First-principles data

amorphous In-Ga oxide (In:Ga = 1:1), O atom (bonded to 1 In and 2 Ga; 3.43 Å from the defect) at interstitial H (charge -1; as H on metal; nearest metals In at 1.7 Å, Ga at 2.7 Å, In at 2.8 Å, Ga at 2.8 Å and Ga at 3.4 Å) by LAK on r²SCAN geometries (remark: such values missed their lab check; a learned potential made the glass; usually not the lowest form at this charge) -> ¹⁷O NMR quadrupolar coupling parameter C_Q 6.02 MHz
OsAl in Pm-3m, isolated [110] wire in vacuum, 0.45 nm in diameter,, Al3Os2 per period, 5 atoms in total by RPBE on rescaled r²SCAN geometries (remark: not checked against measurements; partly reconstructed from the ideal cut) -> excess energy with respect to bulk at 0 K with metallic aluminum as the reference for surplus atoms 1.516 eV/atom, E_excess/A_nominal at 0 K (surplus atoms vs. metallic Al) 1.98 J m⁻²
AlH(CH3)2* dissociating to Al(CH3)2* + H* on Al/Ni-terminated NiAl(110) at 3.0 Me-amd/nm², 1.64 nm² cell, Me-amd: N,N'-dimethylacetamidinate by r²SCAN+rVV10//rev-vdW-DF2 (remark: the same calculation in rev-vdW-DF2 missed its lab check on clean surfaces' barriers) -> forward barrier Ea,fwd, referenced to the adsorbed reactant 0.00 eV, activation barrier for the back reaction starting from separately adsorbed products 0.62 eV, apparent activation barrier, referenced to the gas-phase reactant -1.43 eV
zirconia in P21/c, cleavage fracture on (010) planes, baddeleyite form, cell edges a < b < c, 99° between a and c, bulk layer spacing 0.08 Å at the cut, each face ending in oxygen by DFT (r2SCAN) -> unrelaxed E_sep (opening δ = 0.15 Å) 0.183 J m⁻², unrelaxed E_sep (opening δ = 0.3 Å) 0.630 J m⁻², unrelaxed E_sep (opening δ = 0.45 Å) 1.214 J m⁻², unrelaxed E_sep (opening δ = 0.56 Å) 1.677 J m⁻², unrelaxed E_sep (opening δ = 0.6 Å) 1.846 J m⁻², unrelaxed E_sep (opening δ = 0.8 Å) 2.663 J m⁻²